Simulation summary

*CH3N(CH3)CHCH(CH3)O → *CH3N(CH2)CHCH(CH3)O + *H on NiSi2(111) (Si-terminated) / r²SCAN+rVV10//rev-vdW-DF2 (remark: the same calculation in rev-vdW-DF2 missed its lab check; no saddle was found on the path) / proposed-path barrier height above the adsorbed initial state: 0.79 eV
thermal ALD of molybdenum films on Mo(110) from MoF5, with SiH4 as the second reactant, doses: 10 Pa for 2 s then 100 Pa for 10 s, with 5 s purges / a mean-field microkinetic model on RPBE//rev-vdW-DF2 (worse than guessing on published processes) (remark: this model missed its lab check; some by-products' volatility is assumed; self-limited growth) / net Mo loading per cycle at T = 200 °C: 7.4 atoms/nm² / net Mo loading per cycle at T = 300 °C: 12 atoms/nm² / net Mo loading per cycle at T = 400 °C: 11 atoms/nm²
Ni in place of one Si atom 5.4 Å below the Sc-terminated ScSi(010) surface, axes c < a < b / BEEF-vdW on rescaled rev-vdW-DF2 geometries (remark: the same calculation in rev-vdW-DF2 missed its lab check on pure metals; run without spin, though it may be magnetic) / formation energy of substitutional Ni with respect to elemental solid Si and ferromagnetic bulk Ni: 0.85 eV
aniline adsorbed on hydroxylated monoclinic HfO2(-111), with 2.3 terminal OH, 2.3 bridging OH and 2.3 H2O per nm², not dissociated, surface concentration 0.76E14 cm-2 / HSE06-D3//r²SCAN+rVV10 (remark: not checked against measurements) / adsorption energy, defined as E(adsorbate/surface) − E(surface) − E(free adsorbate): -1.39 eV
Si(110), with one H on each top Si atom, etch step (*Si)(*SiH)2SiH + HF(g) + H2O(g) → (*Si)(*SiH)2SiF + H2(g) + H2O(g) (HF replacing H, with H2O as the proton's relay), 1.25 nm² cell / r²SCAN+rVV10 / Δμz per cell (TS − initial surface, z pointing out of the surface): 0.24 e Å / Hirshfeld charge on the reacting Si atom at the transition state: 0.13 e / Hirshfeld charge on the reacting F atom at the transition state: -0.21 e / Hirshfeld charge on the reacting O atom at the transition state: -0.11 e / change in outward dipole moment per cell after the reaction step and removal of any gaseous product, relative to the surface before the step: -0.10 e Å
gas-phase protolysis IrCp(CO)2 + N2H4 → Ir(NH2NH)(CO)2 + CpH / ωB97M-V//ωB97X-D3(BJ) / Eckart tunneling correction factor for the highest transition state at 100 °C: 1.1 / Eckart tunneling correction factor for the highest transition state at 200 °C: 1 / Eckart tunneling correction factor for the highest transition state at 300 °C: 1 / Eckart tunneling correction factor for the highest transition state at 400 °C: 1
cleavage of the RuH(PF3)3–H bond in gas-phase RuH2(PF3)3 / r²SCAN-D4//ωB97X-D3(BJ) (remark: not checked against measurements) / BDE(0 K): 3.02 eV
self-trapped holes (a peroxide at charge +2) in amorphous InGaZnO4 (cooled at 3 K/ps), on atoms within a few Å of an O site at the top of the valence band, originally bonded to Zn at 1.89 Å, Zn at 1.94 Å, Zn at 1.99 Å, Zn at 2.10 Å, Fermi level at the conduction band minimum, against the perfect film / DFT-r2SCAN (remark: a learned potential made the glass; not checked against measurements, and a related check on crystals missed; one site in one model) / defect formation energy E^f[X^q] for q = +2: 2.61 eV